[r2SCAN ΔSCF on r2SCAN+rVV10 geometries] α-cristobalite SiO2(101) slab with single (Q3) silanols at a coverage of 4.9 nm⁻², N atom (in a molecule with no bond to the surface; bonded to 2 C and Hf; one of 4 alike) of intact adsorbed Hf(NEtMe)4, coverage 0.61 per nm² (remark: not checked against measurements; at best metastable, as a reacted form is lower): N 1s core-electron binding energy (CEBE) relative to that of N with 2 C and one Hf as bonded neighbors in the free TEMAH molecule = 0.24 eV, initial-state contribution to the N 1s core-level shift relative to N bonded to 2 C and Hf in gas-phase Hf(NEtMe)4 = 0.70 eV, screening contribution to the N 1s binding energy shift with respect to N bound to 2 C and Hf in gaseous TEMAH = -0.46 eV